SrFe5OsO11 (No. 62) was studied in r2SCAN+U, where its shear modulus G equals 80 GPa and its E equals 209 GPa. Within r2SCAN+rVV10, the (10-14) La3Th9Sb13Te3 surface (No. 146) is found to have a surface energy of 1.06 J/m². ScNiSi2 (Cmcm) was studied in r²SCAN, where its calculated bandgap equals 0.00 eV. vanadyl phosphate (VO(PO4)) (No. 40) was studied in TASK, where its calculated bandgap equals 2.08 eV.